Calculated properties

polar orthorhombic (Pca21) HfO2 with Gd on 6.25% of the cation sites, Ce on 3.12% of the cation sites and compensating vacancies on 1.56% of the O sites, stress-free, one quasi-random Hf29Gd2CeO63 cell, uniform polarization reversal with the polar and spacer layers swapping roles | r2SCAN+rVV10 (remark: not checked against measurements) | energy of the reversed state relative to the start, with the dopants left in place: 23.2 meV per formula unit | spontaneous polarization (half the charge switched along c): 46.5 μC/cm²